Within PBEsol, CaSn2S3 (I4/mmm) is found to have an elastic constant C44 of 17.49 GPa, a Hill-averaged Poisson ratio of 0.274, an isotropic aggregate VP of 4.859 km s⁻¹, a transverse wave speed cT in a polycrystalline solid of 2.709 km s⁻¹, a Debye temperature (elastic) of 313.9 K and a median of the optical transition energies of 1.875 eV.

Within PBEsol, InGaAlP3 (Cc) is found to have a calculated minimum direct band gap of 1.685 eV.